{"compound": "BCl3(ads) on bare β-phase Si3N4(10-10)", "system": "0.76 intact molecules per nm²", "method": "r2SCAN+rVV10", "remark": "at best metastable, as a reacted form is lower in r2SCAN+rVV10; a bond of the surface opens", "shortest Cl-Si bond length between adsorbate and surface [Å]": 2.20, "shortest B-N bond length between adsorbate and surface [Å]": 1.55, "largest B-Cl bond length change upon adsorption [Å]": 0.294}
{"compound": "cubic ordered Ga0.75Al0.25P", "space_group": "#215", "system": "arsenic interstitial, ordered phase of the alloy", "method": "G0W0 from r2SCAN + r2SCAN relaxation energies", "remark": "a lower state may be missing; the guest may have taken a host atom's site; not converged with the cell's size; not checked against measurements", "(+1/−1) level relative to the valence band maximum [eV]": 1.48}
{"compound": "decomposition of HCHO* to HCO* + H* over Mo(110) in the presence of coadsorbed cyclopentadienyl (Cp) at 2.3 nm⁻²", "system": "surface cell area 1.75 nm²", "method": "rev-vdW-DF2", "remark": "not checked against measurements", "reaction energy E_rxn, non-interacting separate adsorbates [eV]": -0.39}
{"compound": "wurtzite GaN", "space_group": "P63mc", "system": "B on Ga's site next to P on N's site, charge +1, spin 1/2, about Cs symmetry, nucleus: N with 1 B at 1.57 Å and 3 Ga at 2.02 to 2.05 Å, 2.83 Å from the atom with the most spin, mean of 2 alike", "method": "HSE06", "remark": "this charge is never the stable one", "p contribution to the site's PAW-sphere spin magnetisation [electrons]": 0.069}
{"compound": "cassiterite (tin(IV) oxide)", "system": "chromium-on-tin substitution, net spin moment: 1 μB for charge +1, 2 μB for charge 0", "method": "HSE06", "remark": "the spin is unsure; such energies were too low in their lab check", "photon energy of vertical emission on electron capture at charge +1, if radiative [eV]": 1.62, "vertical optical ionization energy, hole to the valence band, initial charge state +1 [eV]": 1.24}
{"compound": "alpha-Al2O3", "space_group": "R-3c", "system": "Hf on Al's site next to Zn on Al's site, charge +1, spin 1/2, about C1 symmetry, nucleus: O with 3 Al at 1.84 to 1.94 Å and 1 Zn at 1.91 Å, 3.08 Å from the atom with the most spin", "method": "HSE06", "remark": "HSE06, which gave the structure, may spread the hole too far", "p contribution to the site's PAW-sphere spin magnetisation [electrons]": 0.051}
{"compound": "the reaction cyclo[C(CH2CH3)(O)CHCHCHCH]* → cyclo[C(CH2CH3)(O)CHCCHCH]* + H* on Ir(100)", "method": "r2SCAN+rVV10//rev-vdW-DF2", "remark": "the same calculation in rev-vdW-DF2 missed its lab check", "E_TS − E_IS, with the adsorbed reactant as initial state [eV]": 0.88}
{"compound": "α-AlF3(01-12) at its sixfold site", "system": "reaction Al* + 3 F* + 2 HCl(g) → Al vacancy + AlFCl2(g) + 2 HF(g) at a top Al atom (originally bonded to 6 F), 1.92 nm² cell", "method": "RPBE//r2SCAN+rVV10", "remark": "r2SCAN+rVV10 missed its lab check on which materials etch", "overall reaction energy, normalized per atom removed [eV]": 3.72}
{"compound": "cubic Sc2O3", "space_group": "Ia-3", "system": "interstitial Au", "method": "HSE06", "remark": "a lower state may be missing; the carriers may be the host's own; a charge may not be stable; this method missed its lab check", "upper limit of the stable charge-state range [e]": 5}
{"compound": "cubic ordered Ga0.875Al0.125As", "space_group": "#216", "system": "antimony-on-gallium substitution, ordered compound, not a random alloy, Wyckoff site 4a, 4 × As at d_avg = 2.46 Å", "method": "r2SCAN", "number of unpaired electrons in the +2 charge state": 0.0, "number of unpaired electrons in the +1 charge state": 1, "number of unpaired electrons in the 0 charge state": 0.0, "on-site magnetic moment of Sb in the +1 charge state, integrated over the PAW sphere [μB]": 0.09}
{"compound": "tetragonal Ru2Al3", "space_group": "#139", "system": "beryllium diffusing by the vacancy mechanism, Ru-site species + V_Ru pair, chemical-potential range cut off by elemental precipitation or spontaneous vacancies, stability against other compounds not imposed", "method": "r2SCAN", "remark": "this method missed its lab check; diffusion in real samples may be far faster", "E_a for diffusion, equilibrium c_v, Ru-rich [eV]": 5.50, "E_a for diffusion, equilibrium c_v, Al-rich [eV]": 3.59}
{"compound": "neutral aqueous hydrolysis of In(OH)2(H2O)–OIn(OH)2(H2O) (a cluster mimicking In2O3) at the In–O bond", "system": "pure-water hydrolysis, 3 explicit water molecules added", "method": "ωB97M-V/SMD//B3LYP-D4", "remark": "this method missed its lab check; includes the metal's uptake of water; the metal may hold too few waters; forms with a further bridge, which can be much lower, were left out", "relative electronic energy of the In–O cleavage transition state (separated reactants as zero) [kJ mol⁻¹]": -77.9, "electronic energy ΔE of the product complex referenced to the free reactants [kJ mol⁻¹]": -79.9}